| Formula | System | Method | Remark | Mean ICOHP of N–Ti pairs for added N bonded to 2 Si and 1 Ti [eV] | Mean ICOBI(N–Ti) bond order, added N bonded to 2 Si and 1 Ti | N–Si ICOHP averaged over added N coordinated to 2 Si and 1 Ti [eV] | Mean ICOBI(N–Si) bond order, added N bonded to 2 Si and 1 Ti |
|---|---|---|---|---|---|---|---|
| restructured C54 TiSi2(001) with 7.7 N nm⁻² adsorbed on the initially bare surface | 1.57 nm² slab cell | r2SCAN+rVV10 | a rebuilt layer, which a real surface needn't reach; from a provisional projection | -4.01 | 0.70 | -8.39 | 0.84 |